- GaIn$_2$Sb$_3$ (space group No. 44): DFT (r2SCAN) lowest Γ-point phonon frequency excluding acoustic modes (imaginary reported as negative) 43.12 cm^-1
- ordered Ge$_{0.5}$Si$_{0.5}$C (space group No. 186): PET-MAD-S 1.6 (machine-learned potential) stiffness matrix element C44 142.9 GPa